1. clean MgO(100), ligand transfer O* + NbCl5 → O-NbCl4* + Cl*, which hands Cl to a top Mg atom (originally bonded to 5 O), 1.41 nm² cell: r2SCAN+rVV10 (remark: the saddle may be that of another motion) Cl-Mg separation at the saddle point (bond formed in the reaction) 3.96 Å, Nb-O separation at the saddle point (bond formed in the reaction) 1.83 Å, r(Nb-Cl) at the TS, bond broken 4.16 Å, lower bound on the imaginary frequency of the first-order saddle point 42 1/cm
2. a shorted capacitor of polar (Pca21) HfO2 (111) between V(111) electrodes, 6 cation planes thick, bcc V strained to fit the film, abrupt single-domain model, polarization counted from cubic fluorite: RPBE on r2SCAN+rVV10 geometries (remark: not checked against measurements; an electrode reconstructed) out-of-plane E-field in the film (negative if depolarizing) 1.1 MV/cm